Within HSE06 hybrid DFT, PbMg$_{2}$SnO$_{6}$ (R3) is found to have a computed energy gap of 3.24 eV.